Calculated properties

4H-SiC, substitutional Cd impurity at the C site, Wyckoff 2b site, 4-fold coordinated by Si, mean neighbour distance 1.88 Å by r²SCAN -> dNN(Cd–Si) at q = +4 2.38 Å, displacement of Cd from the lattice site in charge state +4 0.12 Å, dNN(Cd–Si) at q = +3 2.32 Å, displacement of Cd from the lattice site in charge state +3 0.14 Å, dNN(Cd–Si) at q = -1 2.24 Å, displacement of Cd from the lattice site in charge state -1 0.05 Å